TmSCl (space group Pmmn) was studied in r2SCAN+rVV10, where its electron mass within layers equals 0.70 m_e, its electron density of states mass equals 0.89 m_e, its effective density of conduction states at 300 K equals 2.1e+19 per cm³, its distance to the next conduction band equals 0.09 eV, its hole mass equals 0.81 m_e and its hole mass within layers equals 0.54 m_e.
the silver niobium sulfide AgNbS3 (space group P-1) was studied in r2SCAN+rVV10, where its electron mass within layers equals 0.32 m_e, its electron density of states mass equals 0.92 m_e, its effective density of conduction states at 300 K equals 2.2e+19 per cm³, its distance to the next conduction band equals 0.30 eV, its hole mass equals 0.43 m_e and its hole mass within layers equals 0.31 m_e.
Within r2SCAN+rVV10, SrThBr6 (space group Pmma) is found to have an electron mass within layers of 13 m_e, an electron density of states mass of 7.8 m_e, an effective density of conduction states at 300 K of 5.4e+20 per cm³, a distance to the next conduction band of 0.00 eV, a hole mass of 2.6 m_e and a hole mass within layers of 1.9 m_e.
AgHBr3 (space group P-1) was studied in r2SCAN+rVV10, where its electron mass within layers equals 4.4 m_e, its electron density of states mass equals 5.3 m_e, its effective density of conduction states at 300 K equals 3e+20 per cm³, its distance to the next conduction band equals 1.26 eV, its hole mass equals 1.9 m_e and its hole mass within layers equals 1.3 m_e.
Within r2SCAN+U+rVV10, Mo3SeCl7 (space group Cm) is found to have an electron mass within layers of 11 m_e, an electron density of states mass of 8.4 m_e, an effective density of conduction states at 300 K of 6.1e+20 per cm³, a distance to the next conduction band of its spin of 0.00 eV, a hole mass of 32 m_e and a hole mass within layers of 28 m_e.
the thallium cadmium vanadium oxide TlCdVO4 (space group P21/m) was studied in r2SCAN+rVV10, where its electron mass within layers equals 1.8 m_e, its electron density of states mass equals 3.4 m_e, its effective density of conduction states at 300 K equals 1.6e+20 per cm³, its distance to the next conduction band equals 0.00 eV, its hole mass equals 1.2 m_e and its hole mass within layers equals 1.8 m_e.
TlBr2F (space group C2/m) was studied in r2SCAN+rVV10, where its electron mass within layers equals 0.54 m_e, its electron density of states mass equals 0.52 m_e, its effective density of conduction states at 300 K equals 9.4e+18 per cm³, its distance to the next conduction band equals 0.82 eV, its hole mass equals 2.5 m_e and its hole mass within layers equals 3.2 m_e.
ordered Zr0.5Ti0.5Br2 (space group Cm) was studied in r2SCAN+U+rVV10, where its electron mass within layers equals 3.8 m_e, its electron density of states mass equals 9.1 m_e, its effective density of conduction states at 300 K equals 6.9e+20 per cm³, its distance to the next conduction band of its spin equals 0.02 eV, its hole mass equals 1.3 m_e and its hole mass within layers equals 0.91 m_e.
UBr2F2 (space group C2/m) was studied in r2SCAN+rVV10, where its electron mass within layers equals 15 m_e, its electron density of states mass equals 6.5 m_e, its effective density of conduction states at 300 K equals 4.2e+20 per cm³, its distance to the next conduction band of its spin equals 0.07 eV, its distance to the conduction bottom of the other spin equals 0.88 eV and its hole mass equals 28 m_e.
Within r2SCAN+U+rVV10, NiTeO4 (space group P2/m) is found to have an electron mass within layers of 0.46 m_e, an electron density of states mass of 0.49 m_e, an effective density of conduction states at 300 K of 8.6e+18 per cm³, a distance to the next conduction band of its spin of 1.20 eV, a hole mass of 3.1 m_e and a hole mass within layers of 2.1 m_e.
Tl(HF)2(AsF6)F2 (space group P21/c) was studied in r2SCAN+rVV10, where its electron mass within layers equals 0.52 m_e, its electron density of states mass equals 0.96 m_e, its effective density of conduction states at 300 K equals 2.4e+19 per cm³, its distance to the next conduction band equals 0.00 eV, its hole mass equals 1.8 m_e and its hole mass within layers equals 1.2 m_e.
Tl2SbF5 (space group Cmcm) was studied in r2SCAN+rVV10, where its electron mass within layers equals 0.41 m_e, its electron density of states mass equals 0.70 m_e, its effective density of conduction states at 300 K equals 1.5e+19 per cm³, its distance to the next conduction band equals 0.14 eV, its hole mass equals 1.9 m_e and its hole mass within layers equals 1.6 m_e.
Y(SH)2I (space group P21/m) was studied in r2SCAN+rVV10, where its electron mass within layers equals 0.64 m_e, its electron density of states mass equals 0.84 m_e, its effective density of conduction states at 300 K equals 1.9e+19 per cm³, its distance to the next conduction band equals 0.71 eV, its hole mass equals 1.8 m_e and its hole mass within layers equals 1.9 m_e.
CaSb2O4 (space group C2/m) was studied in r2SCAN+rVV10, where its electron mass within layers equals 0.79 m_e, its electron density of states mass equals 2.1 m_e, its effective density of conduction states at 300 K equals 7.8e+19 per cm³, its distance to the next conduction band equals 0.06 eV, its hole mass equals 1.4 m_e and its hole mass within layers equals 1.1 m_e.
Within r2SCAN+rVV10, the radium bismuth oxide RaBi2O4 (space group C2/m) is found to have an electron mass within layers of 0.37 m_e, an electron density of states mass of 1.1 m_e, an effective density of conduction states at 300 K of 2.8e+19 per cm³, a distance to the next conduction band of 0.43 eV, a hole mass of 2.1 m_e and a hole mass within layers of 2.0 m_e.
Within r2SCAN+rVV10, Ag2MgP2S6 (space group C2/c) is found to have an electron mass within layers of 0.25 m_e, an electron density of states mass of 0.99 m_e, an effective density of conduction states at 300 K of 2.5e+19 per cm³, a distance to the next conduction band of 0.00 eV, a hole mass of 1.4 m_e and a hole mass within layers of 1.0 m_e.
titanium nitride fluoride (TiNF) (space group Pmmn) was studied in r2SCAN+rVV10, where its electron mass within layers equals 0.51 m_e, its electron density of states mass equals 2.2 m_e, its effective density of conduction states at 300 K equals 8.2e+19 per cm³, its distance to the next conduction band equals 0.66 eV, its hole mass equals 0.37 m_e and its hole mass within layers equals 0.25 m_e.
Within r2SCAN+rVV10, C16H8Cl2N6NiO4 (space group P-1) is found to have an electron mass within layers of 4.5 m_e, an electron density of states mass of 4.7 m_e, an effective density of conduction states at 300 K of 2.6e+20 per cm³, a distance to the next conduction band of its spin of 1.33 eV, a distance to the conduction bottom of the other spin of 0.00 eV and a hole mass of 12 m_e.
Within r2SCAN+rVV10, the cadmium palladium chloride CdPdCl4 (space group P21/c) is found to have an electron mass within layers of 2.0 m_e, an electron density of states mass of 2.1 m_e, an effective density of conduction states at 300 K of 7.4e+19 per cm³, a distance to the next conduction band of 0.22 eV, a hole mass of 2.9 m_e and a hole mass within layers of 2.1 m_e.
Within r2SCAN+U+rVV10, CoO2 (space group C2/m) is found to have an electron mass within layers of 2.8 m_e, an electron density of states mass of 8.4 m_e, an effective density of conduction states at 300 K of 6.1e+20 per cm³, a distance to the next conduction band of its spin of 0.87 eV, a hole mass of 2.0 m_e and a hole mass within layers of 2.3 m_e.
Within r2SCAN+rVV10, MnSbO2At (space group P21/m) is found to have an electron mass within layers of 1.4 m_e, an electron density of states mass of 1.3 m_e, an effective density of conduction states at 300 K of 3.6e+19 per cm³, a distance to the next conduction band of its spin of 0.17 eV, a hole mass of 0.77 m_e and a hole mass within layers of 0.51 m_e.
the thallium nickel fluoride Tl3Ni2F7 (space group Cmmm) was studied in r2SCAN+U+rVV10, where its electron mass within layers equals 0.48 m_e, its electron density of states mass equals 0.62 m_e, its effective density of conduction states at 300 K equals 1.2e+19 per cm³, its distance to the next conduction band of its spin equals 0.05 eV, its hole mass equals 1.1 m_e and its hole mass within layers equals 0.76 m_e.
Within r2SCAN+rVV10, the thallium cerium sulfide Tl4CeS4 (space group C2/m) is found to have an electron mass within layers of 29 m_e, an electron density of states mass of 30 m_e, an effective density of conduction states at 300 K of 4e+21 per cm³, a distance to the next conduction band of 0.00 eV, a hole mass of 1.2 m_e and a hole mass within layers of 1.2 m_e.
the calcium gallium chloride Ca3Ga2Cl8 (space group C2/m) was studied in r2SCAN+rVV10, where its electron mass within layers equals 0.73 m_e, its electron density of states mass equals 0.74 m_e, its effective density of conduction states at 300 K equals 1.6e+19 per cm³, its distance to the next conduction band equals 0.29 eV, its hole mass equals 3.1 m_e and its hole mass within layers equals 4.5 m_e.